Calculated properties

compound & space group & case & method & remark & result \\
\hline
LaAuPd2 & R3m & - & PBEsol & - & θ$_D$ from the mean sound velocity 174.3 K \\
ordered Sn$_{0.5}$Ge$_{0.5}$Te & P4/mmm & - & RPA@r²SCAN & doubtful: the cell and its end members may not have kept one structure & ΔE$_{mix}$ vs. Fm$\bar{3}$m SnTe and Fm$\bar{3}$m GeTe 27.25 meV/atom \\
Ba$_2$LaZrO$_6$ & C2/m & - & r2SCAN & - & formation energy per atom -3.19 eV per atom \\
GaAl$_2$P$_3$ & P3m1 & under an applied pressure of 0.5 GPa & r2SCAN & - & lattice parameter a 3.858 Å; lattice constant c 9.445 Å; crystal density 2.955 g/cm^3; mean nearest-neighbor separation 2.361 Å; d$_{min}$(Al–first shell) 2.360 Å; distance from Al to its farthest first-shell neighbor 2.367 Å \\
ReRu$_2$ & P6$_3$/mmc & - & PBEsol & without LO-TO splitting & ω$_{max}$(Γ) 228 cm-1 \\
SiC & I2$_1$2$_1$2$_1$ & under an applied pressure of 15 GPa & PBEsol & - & softest optical mode frequency at q = 0 (negative if unstable) 202.9 cm-1 \\
IrTeS$_2$ & C2/m & - & PBEsol & - & computed energy gap 0.00 eV \\
V3S5Se & Cm & - & rVV10 & - & electronic DOS in a window of about ±0.2 eV centered on the Fermi energy 0.580 states/eV per atom; Hill-averaged shear modulus G$_H$ 28.88 GPa; VRH-averaged elastic modulus E 72.44 GPa; Voigt-Reuss-Hill Poisson ratio ν$_{VRH}$ 0.254 \\
LiBaAs & P$\bar{6}$m2 & - & PET-OMAD-S (machine-learned potential) & - & Hill-averaged shear modulus G$_H$ 20.50 GPa; VRH-averaged elastic modulus E 51.46 GPa; elastic stiffness c11 69.21 GPa; elastic stiffness c12 21.81 GPa; elastic stiffness c13 17.22 GPa; elastic stiffness c33 64.90 GPa \\
CoNiGe4 & R-3m & - & r2SCAN & - & computed energy gap 0.00 eV \\
ordered Sc$_{0.5}$In$_{0.5}$N & C2/m & under uniaxial strain of -1.2% in the [001] direction & r2SCAN & - & mean atomic volume 12.0 Å³ per atom \\
K2HfH6 & P-62m & - & rSCAN & - & direction-averaged hole mass m$_h$ (harmonic mean) 2.476 m0 \\
Rb$_2$HfCl$_2$I$_4$ & C2/m & under uniaxial strain of +1% in the [100] direction & vdW-DF-cx & - & mean atomic volume 37.3 Å³ per atom \\
CaAlGaSe$_4$ & Ama2 & - & DD-RSH-CAM & - & computed minimum direct band gap 4.083 eV \\
BaAgI$_5$Br & P1 & - & PBEsol & - & bulk modulus 9 GPa \\
Ga$_3$AlN$_2$As$_2$ & Fmm2 & - & PET-OMat-S (machine-learned potential) & - & mean atomic volume 16.9 Å³ per atom \\
Cd$_5$ZnSTe$_5$ & P3m1 & - & Stillinger-Weber (force field) & - & bulk modulus 47 GPa \\
SrCa$_2$O$_3$ & Immm & - & SevenNet-0 (machine-learned potential) & - & mean atomic volume 16.2 Å³ per atom \\
YNiRh & P-6m2 & - & HISS & - & bulk modulus 125 GPa \\
In$_3$AlP$_3$As & Amm2 & - & HSE06 & - & computed minimum direct band gap 1.712 eV \\
Sc$_6$SiGeC$_2$ & Fm$\bar{3}$m & (001) in-plane biaxial strain of +0.8% & r2SCAN & - & softest optical mode frequency at q = 0 (negative if unstable) 78.49 cm-1 \\
Sr$_3$ZnN$_2$O & P4/mmm & - & PET-OMAD-S (machine-learned potential) & - & elastic stiffness c44 30.51 GPa; Voigt-Reuss-Hill Poisson ratio ν$_{VRH}$ 0.260; longitudinal sound velocity v$_l$ (polycrystalline) 5.183 km s⁻¹; S-wave velocity of the polycrystalline material 2.953 km s⁻¹; θ$_D$ from the mean sound velocity 373.0 K \\
ordered In$_{0.5}$Ga$_{0.5}$P & P3m1 & under an applied pressure of 0.5 GPa & PET-OMat-S+D3(BJ) (machine-learned potential) & - & directionally averaged lattice thermal conductivity κ$_L$ at room temperature 38.84 W m-1 K-1; κ$_{ph}$(300 K) perpendicular to the c axis 40.97 W m-1 K-1; κ$_{ph}$ ∥ c at room temperature 34.57 W m-1 K-1; mean phonon thermal conductivity κ$_{ph}$ at room temperature, excluding phonon-isotope scattering 39.97 W m-1 K-1 \\
Sc$_3$InB$_4$ & Pmmm & - & MACE-MPA-0 (machine-learned potential) & doubtful: it relaxed to a cell whose proportions differ from the given one's by over 8% & formation energy per atom -0.66 eV per atom \\
LaYInZn & F$\bar{4}$3m & - & AM05 & - & softest optical mode frequency at q = 0 (negative if unstable) 105.8 cm-1 \\
ordered Ga$_{0.5}$Al$_{0.5}$N & P4/nmm & - & r2SCAN & without LO-TO splitting & ω$_{max}$(Γ) 752 cm-1 \\
FeGaSi & F$\bar{4}$3m & same cell size and shape as FeGaGe & HSEsol & doubtful: the cells may be in different spin or electronic states, so their differences needn't come from the stated change & electronic DOS in a window of about ±0.2 eV centered on the Fermi energy 0.287 states/eV per atom \\
Rb$_3$K$_3$Hg$_3$Te$_2$Se & Imm2 & under an applied pressure of 2 GPa & r2SCAN & without LO-TO splitting & ω$_{max}$(Γ) 131 cm-1 \\
AgMgCuSe$_2$ & P2/c & - & r²SCAN+SOC & - & computed energy gap 1.60 eV \\
LuO & P63/mmc & on the lattice of ScO & PBEsol & - & electronic DOS in a window of about ±0.2 eV centered on the Fermi energy 0.254 states/eV per atom; unscreened plasma energy averaged over polarisation directions 5.314 eV; intraband plasma energy for polarisation parallel to the basal plane 3.583 eV; c-axis unscreened plasma energy 7.684 eV; direction-averaged ρλ 12.49 10⁻¹⁶ Ω m²; ab-plane ρ × λ 28.08 10⁻¹⁶ Ω m² \\
Al4As3Sb & Pmm2 & +1% biaxial strain in the (001) plane, other dimensions held & MS1 & - & E$_{strained}$ − E$_{unstrained}$ 2.319 meV/atom; direction-averaged in-plane stress σ$_{ip}$ (positive for tension) 1.505 GPa \\
MgV$_2$O$_6$ & C2/m & under an applied pressure of 16 GPa & DD-r²SCANH & - & computed minimum direct band gap 4.207 eV \\